[ωB97M-V//r2SCAN+rVV10] ScF3(100) at its fivefold site, reaction Sc* + F* + SiCl4(g) → ScCl* + SiFCl3(g) at a top Sc atom (originally bonded to 5 F), 1.62 nm² cell (remark: not checked against measurements): ΔE of ligand uptake = -0.54 eV
[r2SCAN-D4//ωB97X-D3(BJ)] reaction AlH(AsH₃)(g) + e⁻ → Al(AsH₃)(g) + H⁻(g) (remark: not checked against measurements; the neutral has a lower form): thermochemical threshold at 0 K = 2.16 eV
[transition-state theory with Eckart tunneling on PBE0-D3(BJ)//ωB97X-D3(BJ)] gas-phase reaction CoCp(CO) + B(OH)(OSiH3)2 → CoH(OB(OSiH3)2)Cp(CO), second reactant: a molecular model of boron's hydroxyl; surface modeled: silica (remark: not checked against measurements; needs a change of spin, so may be far slower): log10 of the high-pressure-limit rate constant (cm³ molecule⁻¹ s⁻¹) for the singlet pathway at 100 °C = -30.4, log10 of the high-pressure-limit rate constant (cm³ molecule⁻¹ s⁻¹) for the singlet pathway at 200 °C = -27.6, log10 of the high-pressure-limit rate constant (cm³ molecule⁻¹ s⁻¹) for the singlet pathway at 300 °C = -25.6, log10 of the high-pressure-limit rate constant (cm³ molecule⁻¹ s⁻¹) for the singlet pathway at 400 °C = -24.3
[DFT-HSE06] monoclinic ZrO2 (P21/c), Ru on Zr's site, net spin 1 μB at charge -1 and 0 μB at charge -2: mass-weighted structural difference ΔQ = (Σ mi ΔR_i²)^½ between charge states -1 and -2 = 1.92 amu^½ Å, maximum atomic displacement between charge states -1 and -2 = 0.15 Å